RPBE run on NaAlH4 (P42/nmc) finished: calculated lowest direct bandgap = 4.257 eV